Calculated properties

Crystal; Symmetry; Method; Remark; Result
LaYTa₂O₈; C2, #5; SevenNet-l3i5 (machine-learned potential); -; lowest optical phonon at the zone centre (negative if imaginary) 100.2 cm⁻¹
Na₂VO₃; Pnma, #62; PBE+U; -; formation energy -2.27 eV per atom
spiroffite-type Co₂Te₃O₈; -; MACE-MPA-0 (machine-learned potential); -; volume 15.3 Å³ per atom
BaO; P4/nmm, #129; PBE+D3(BJ); doubtful; "mean distance to the nearest neighbour 2.574 Å; lattice constant a 4.656 Å; lattice constant c 3.751 Å; mean distance from the Ba site to its 4 nearest neighbours 2.574 Å"